First-principles data

- C8H24Ga2N2 (P2_1/c, monoclinic): rVV10 bulk modulus 10 GPa
- Pd2CuSn intermetallic (P4/mmm, tetragonal): DFT-r2SCAN bulk modulus 157 GPa
- RuNi5Cu4 intermetallic (P4/mmm, tetragonal): PET-OMat-S (machine-learned potential) bulk modulus 187 GPa
- Co2Pt2Cu (Imm2): PET-OMat-S (machine-learned potential) bulk modulus 195 GPa
- NiGa2 intermetallic (P4/mmm, tetragonal): MACE-MPA-0 (machine-learned potential) bulk modulus 95 GPa
- Ta8N (P42/mnm): PET-OMat-S (machine-learned potential) bulk modulus 208 GPa
- Ce2FeNiN (P4/mmm): DFT-PBEsol bulk modulus 129 GPa
- Co5Ni3 (I-4m2): MACE-MPA-0 (machine-learned potential) bulk modulus 220 GPa
- Cs2SnCl4I2 (I4/mmm, tetragonal): DFT-r2SCAN bulk modulus 11 GPa
- K2MnSe2 (potassium manganese selenide) (Ibam, orthorhombic): PET-OMat-S (machine-learned potential) (remark: not the ground state) bulk modulus 21 GPa
- FeNi7 intermetallic (P-6m2, hexagonal): PET-OMat-S (machine-learned potential) bulk modulus 184 GPa
- Gd2MnIr4As3 (P-4m2): DFT-r2SCAN bulk modulus 170 GPa